Simulation summary

With ωB97M-V/SMD//B3LYP-D4, we obtain for H3O⁺-mediated Mo–O bond hydrolysis in MoO2(OH)–OMoO2OH (MoO3 cluster model) in aqueous solution (cluster-continuum, 1 added explicit waters, etchant at 1 M, hydrolysis path) (remark: this method missed its lab check; includes the metal's uptake of water; the metal may hold too few waters; with so few waters the separated reactants lie too high, so the etchant seems too reactive; forms with a further bridge, which can be much lower, were left out) an electronic energy change on forming the reactant complex from the isolated reactants of -59.4 kJ mol⁻¹, an electronic energy of the transition state relative to the separated reactants (Mo-O breaks and H transfer) of -1.2 kJ/mol and an E_elec(PC) rel. to isolated reactants of -10.6 kJ mol⁻¹.
With ωB97M-V/SMD//B3LYP-D4, we obtain for the aqueous cleavage of the Si-O bond of SiF3-OSi(OH)3 (a cluster model of SiO2) by H3PO4 (1 further explicit water, etchant at 1 mol/L, associative path) (remark: this method missed its lab check) an electronic energy change on forming the reactant complex from the isolated reactants of -55.7 kJ mol⁻¹, an electronic energy change from the separated reactants to the first intermediate (adduct) of -62.7 kJ mol⁻¹, an electronic energy of TS2 (Si–O bond formation) relative to separated reactants of -42.1 kJ mol⁻¹, a relative electronic energy of the second intermediate (adduct, separated reactants set to zero) of -52.6 kJ mol⁻¹, a third-step (H transfer) transition-state electronic energy relative to the reactants at infinite separation of -37.3 kJ mol⁻¹ and an electronic energy of adduct INT3 minus the sum of the electronic energies of the isolated reactants of -42.6 kJ mol⁻¹.